First-principles data

r2SCAN meta-GGA run on Ca-La-Mg compound CaLa₃Mg₂ (space group P4/mmm) finished: mean Bader charge on lanthanum atoms = 0.31 e, mean Bader charge on magnesium atoms = -0.79 e
r2SCAN+rVV10 run on HgZr₄S₈ (mercury zirconium sulfide) (space group R3̄m) finished: mean Bader charge on mercury atoms = 0.11 e, mean Bader charge on zirconium atoms = 2.18 e, mean Bader charge on sulfur atoms = -1.10 e
r2SCAN+rVV10 run on C₉H₁₈B₁₀ (space group P1̄) finished: mean Bader charge on carbon atoms = -0.44 e, mean Bader charge on hydrogen atoms = -0.30 e, mean Bader charge on boron atoms = 0.95 e
r2SCAN meta-GGA run on Mg2Ag9Al4 (space group P-3m1) finished: mean Bader charge on magnesium atoms = 1.58 e, mean Bader charge on silver atoms = -0.61 e, mean Bader charge on aluminum atoms = 0.58 e
r2SCAN meta-GGA run on SrWON₂ (space group P1) finished: mean Bader charge on strontium atoms = 1.59 e, mean Bader charge on tungsten atoms = 2.68 e, mean Bader charge on oxygen atoms = -1.32 e, mean Bader charge on nitrogen atoms = -1.47 e
r2SCAN meta-GGA run on Li-Hg compound Li₅Hg₃ (space group Cmmm) finished: mean Bader charge on lithium atoms = 0.85 e, mean Bader charge on mercury atoms = -1.42 e
r2SCAN+rVV10 run on C₃₀H₄₄S₄ (space group P1̄) finished: mean Bader charge on carbon atoms = -0.03 e, mean Bader charge on hydrogen atoms = 0.00 e, mean Bader charge on sulfur atoms = 0.27 e
r2SCAN meta-GGA run on ThTiSi₃ (thorium titanium silicide) (space group P6₃/mmc) finished: mean Bader charge on thorium atoms = 1.78 e, mean Bader charge on titanium atoms = 1.18 e, mean Bader charge on silicon atoms = -0.99 e
r2SCAN meta-GGA run on Na3PtGa3O8 (space group R-3m) finished: mean Bader charge on sodium atoms = 0.87 e, mean Bader charge on platinum atoms = 1.49 e, mean Bader charge on gallium atoms = 1.95 e, mean Bader charge on oxygen atoms = -1.25 e
r2SCAN meta-GGA run on Nb-Ni-Rh compound NbNi₄Rh (space group F4̄3m) finished: mean Bader charge on niobium atoms = 1.44 e, mean Bader charge on nickel atoms = -0.23 e, mean Bader charge on rhodium atoms = -0.52 e
r2SCAN meta-GGA run on Y-Co-Pt-Ga compound Y₂CoPt₃Ga₄ (space group P4̄m2) finished: mean Bader charge on yttrium atoms = 1.84 e, mean Bader charge on cobalt atoms = -0.19 e, mean Bader charge on platinum atoms = -1.59 e, mean Bader charge on gallium atoms = 0.32 e
r2SCAN meta-GGA run on Mn-Cu compound MnCu₃ (space group Pm3̄m) finished: mean Bader charge on manganese atoms = 0.69 e, mean Bader charge on copper atoms = -0.23 e
r2SCAN meta-GGA run on Fe-Pd compound Fe₂Pd₃ (space group Cmcm) finished: mean Bader charge on iron atoms = 0.73 e, mean Bader charge on palladium atoms = -0.49 e
r2SCAN meta-GGA run on Cu₃TaTeSe₂S (space group Cm) finished: mean Bader charge on copper atoms = 0.34 e, mean Bader charge on tantalum atoms = 1.65 e, mean Bader charge on tellurium atoms = -0.41 e, mean Bader charge on selenium atoms = -0.70 e, mean Bader charge on sulfur atoms = -0.85 e
r2SCAN meta-GGA run on SrPbBi₂TiNb₂O₁₂ (space group I4mm) finished: mean Bader charge on strontium atoms = 1.64 e, mean Bader charge on lead atoms = 1.46 e, mean Bader charge on bismuth atoms = 1.99 e, mean Bader charge on titanium atoms = 2.34 e, mean Bader charge on niobium atoms = 2.88 e, mean Bader charge on oxygen atoms = -1.26 e
r2SCAN meta-GGA run on Gd₃OSF₅ (space group Pm) finished: mean Bader charge on gadolinium atoms = 2.24 e, mean Bader charge on oxygen atoms = -1.36 e, mean Bader charge on sulfur atoms = -1.32 e, mean Bader charge on fluorine atoms = -0.81 e